{"formula": "Li₃FeIn₂O₆", "sg": "C2/m", "xc": "HSE06", "formation energy [eV/atom]": -1.78}